With r2SCAN+rVV10, we obtain for K₂Mg₃Cl₈ in No. 12 a formation energy from the elements of -2.3 eV per atom.
Calculations on Rh₃Ga₁₆ in No. 68 with r2SCAN meta-GGA yield a formation energy from the elements of -0.3 eV per atom.